Computed values

DFT (r2SCAN) predicts that Tl3SeF (P21/m) has a ΔE_f of -1.00 eV atom⁻¹.

DFT-PBE predicts that the lithium beryllium oxide Li10Be2O7 (C2) has a ΔE_f of -1.98 eV atom⁻¹.

r2SCAN+rVV10 predicts that Hg2Cu3S2Cl3 (C2/m) has a ΔE_f of -0.52 eV atom⁻¹.

DFT (r2SCAN) gives the manganese iron arsenide MnFe6As (I4/mmm) a ΔE_f of 0.03 eV atom⁻¹.

r2SCAN+rVV10 gives the lanthanum aluminum nitride LaAlN2 (I-42d) a ΔE_f of -1.49 eV atom⁻¹.

DFT (r2SCAN) predicts that the samarium titanium oxide SmTiO3 (Pnma) has a ΔE_f of -3.50 eV atom⁻¹.

r2SCAN+rVV10 gives Mg2Pb6Ge11O30 (P3) a ΔE_f of -1.85 eV atom⁻¹.

DFT (r2SCAN) gives the strontium iridium platinum boride Sr2Ir3Pt3B4 (P6/mmm) a ΔE_f of -0.54 eV atom⁻¹.

DFT (r2SCAN) gives KCl3 (potassium trichloride) (P4/mmm) a ΔE_f of -1.15 eV atom⁻¹.

DFT (r2SCAN) gives the Th-Fe compound Th7Fe3 (P63mc) a ΔE_f of 0.07 eV atom⁻¹.

DFT (r2SCAN) gives Cs4Pu3O12 (C2/m) a ΔE_f of -2.39 eV atom⁻¹.

DFT (r2SCAN) gives the lithium thorium iron hydride LiThFeH5 (C2221) a ΔE_f of -0.41 eV atom⁻¹.

DFT-PBE predicts that gudmundite (FeSbS) has a ΔE_f of -0.30 eV atom⁻¹.

r2SCAN+rVV10 gives the cesium silver mercury selenide CsAgHgSe2 (Cmme) a ΔE_f of -0.64 eV atom⁻¹.

r2SCAN+U predicts that Cs4Ni3O7 (C2) has a ΔE_f of -1.18 eV atom⁻¹.

r2SCAN+rVV10 predicts that CrI3 (R-3) has a ΔE_f of -0.65 eV atom⁻¹. Experimentally, it has a formation enthalpy of -205 kJ/mol, or -0.531 eV/atom (trigonal).

DFT (r2SCAN) predicts that HfSr2GeO6 (R-3) has a ΔE_f of -3.08 eV atom⁻¹.

r2SCAN+U predicts that Li5V3O8 (C2) has a ΔE_f of -2.46 eV atom⁻¹.

DFT-PBE gives Ba2Sb (I4/mmm) a ΔE_f of -0.75 eV atom⁻¹.

r2SCAN+rVV10 gives the calcium lead uranium oxide CaPb2UO6 (P21/c) a ΔE_f of -2.56 eV atom⁻¹.

r2SCAN+rVV10 gives the cesium gold arsenide CsAu2As (P4/nmm) a ΔE_f of -0.40 eV atom⁻¹.

DFT (r2SCAN) predicts that Hf2NiIr5 (P4/mmm) has a ΔE_f of -0.79 eV atom⁻¹.

DFT-PBE predicts that the Ca-Ag-Bi compound CaAgBi (P63mc) has a ΔE_f of -0.57 eV atom⁻¹.

DFT (r2SCAN) gives gamma-FeTiH2 (Cmmm) (no spin) a ΔE_f of -0.15 eV atom⁻¹.